{"compound": "FePdNi", "space_group": "No. 107", "method": "DFT-PBEsol", "bulk modulus [GPa]": 206}
{"compound": "Hf2TaNbN4", "space_group": "No. 156", "method": "MACE-MPA-0 (machine-learned potential)", "bulk modulus [GPa]": 313}